Calculated properties

rhombohedral InO$_{3}$Sc(0001) (space group R-3, No. 148), thickness t = 9.5 Å; r²SCAN+rVV10; E$_{surf}$ 1.6 J m-2
cubic Cs$_{2}$F$_{6}$Pd(110) (space group Fm-3m, No. 225), thickness t = 6.3 Å; GGA-PBEsol; E$_{surf}$ 0.1 J m-2
rhombohedral LiNaNbPS$_{6}$ (space group R3, No. 146); GGA-PBE; ΔH$_{f}$ -0.6 eV/atom
cubic Ta$_{3}$Ti(110) (space group Fm-3m, No. 225), thickness t = 4.7 Å; r²SCAN; E$_{surf}$ 2.3 J m-2
L10 PdPt (space group P4/mmm), (101) surface, 13.5 Å film; LDA; mean density of states in a window of roughly ±0.2 eV centred on E$_{F}$ 1.960 states/eV per atom
W4GeSi7 (space group Pm), In substituting for Si (site 4 of 7), 7.14% In; GGA-PBE; mean density of states in a window of roughly ±0.4 eV centred on E$_{F}$ 0.206 states/eV per atom
WMoSi4 (space group C2/m), (100) surface, 11.8 Å film; optB88-vdW; calculated electronic band gap 0.0 eV
orthorhombic O$_{3}$PbSn (space group Cmcm, No. 63), neutral missing tin atom, 30-atom cell, μ$_{i}$ = μ$_{i}$(pure element); PBE+D3(BJ); defect formation energy 7.6 eV
monoclinic Hg$_{2}$Te$_{3}$Zn (space group Cm, No. 8), cadmium dopant on a zinc site, 1-in-5 replacement; GGA-PBE; lattice constant a 7.998 Å; unit-cell edge length b 13.84 Å; cell length c 4.599 Å; average bond length at the dopant site (4 nearest neighbors) 2.860 Å; volumetric strain based on volume per atom 1.378 %
tetragonal Ge$_{2}$N$_{4}$Sn (space group I-42d, No. 122); MACE-MPA-0 (machine-learned potential); aggregate compressional wave velocity V$_{P}$ 6.543 km s⁻¹; polycrystalline transverse sound velocity 3.347 km s⁻¹; elastic-constant Debye temperature T$_{D}$ 475.9 K
monoclinic Al$_{9}$Pt$_{2}$ (space group P2$_{1}$/c, No. 14); GGA-PBEsol; shortest interatomic distance 2.512 Å
C54 Si$_{2}$Ti, scandium dopant on a titanium site, -3% biaxial strain in the (010) plane, 1/12 doping; GGA-PBE; mean density of states in a window of roughly ±0.4 eV centred on E$_{F}$ 0.367 states/eV per atom